Simulation summary

| crystal | case | method | remark | ¹¹⁵In quadrupole coupling C_Q (eQV_zz/h) [MHz] |
|---|---|---|---|---|
| a-InGaZnO (In:Ga:Zn = 1:4:1) | In atom (bonded to 6 O; 2.71 Å from the defect) at interstitial H (charge +1; as a hydroxyl; nearest metals Ga at 2.5 Å, In at 2.7 Å, Ga at 2.8 Å, In at 3.1 Å and Ga at 3.2 Å) | LAK on r2SCAN geometries | such values missed their lab check, which had only other elements; a learned potential made the glass | 135 |
| a-InGaZnO (In:Ga:Zn = 1:2:1) | In atom (bonded to 5 O at 2.07 to 2.24 Å), quenched structure 2, no defects | r2SCAN with semicore states | such values missed their lab check, which had only other elements; a learned potential made the glass | 326 |
| a-InGaZnO (In:Ga:Zn = 5:1:6) | In atom (bonded to 5 O; 3.74 Å from the defect) at an O vacancy (charge +2; the missing O was bonded to 1 In and 3 Zn; nearest metals Zn at 2.0 Å, In at 2.3 Å, Zn at 2.4 Å, Zn at 2.5 Å and In at 3.6 Å) | HSE06 on r2SCAN geometries | such values missed their lab check, which had only other elements; a learned potential made the glass | 108 |
| low-density amorphous InGaZnO$_4$ (4.75 g/cm³) | In atom (bonded to 5 O; 2.60 Å from the defect) at interstitial H (charge +1; as a hydroxyl; nearest metals In at 2.6 Å, In at 2.6 Å, Zn at 3.7 Å, Zn at 3.7 Å and Zn at 3.8 Å) | HSE06 on r2SCAN geometries | such values missed their lab check, which had only other elements; a learned potential made the glass; the sign means little, as η is near 1 | -199 |